Simulation summary

compound	system	theory	remark	initial-state contribution to the O 1s binding energy shift from the average over O atoms in the defect-free film [eV]	ΔEB(O 1s, initial state) with respect to the same site in the defect-free cell [eV]
a-InGaZnO4 obtained at a quenching rate of 3 K ps⁻¹	O atom (bonded to 1 In and 2 Ga; 2.71 Å from the defect) at interstitial H (charge -1; as H on metal; nearest metals In at 1.8 Å, Ga at 2.1 Å, Ga at 2.6 Å, Ga at 2.8 Å and Ga at 2.8 Å)	r2SCAN meta-GGA	not checked against measurements; a learned potential made the glass; usually not the lowest form at this charge; includes a lasting rearrangement of the glass; without the cell's charged background, about 0.2 eV higher per unit of positive charge; with the core hole its sign may differ	0.01	-0.30